Computed values

[PBEsol (partly with r²SCAN force constants) + T-matrix] 4H-SiC in P63mc, Ge on C's site, 4H polytype, hexagonal (h) C site, charge +2, 2 unpaired electrons (remark: not checked against measurements; the defect's scattering is probably a little low; a weak resonance can come from the cell's size; leaves out scattering by the defect's spin or reorientation; rough, as its electronic state depends on the k-points; the force constants are rough; sensitive to a small gap between the defect's levels): resonance frequency for phonon scattering = 2.9 THz
[HSE06 (partly with r²SCAN force constants) + T-matrix] C in Fd-3m, substitutional molybdenum, charge-neutral, N↑ − N↓ = 2 (remark: not checked against measurements; leaves out scattering by the defect's spin or reorientation; from a small supercell, whose images affect the defect strongly): resonance frequency for phonon scattering = 5.3 THz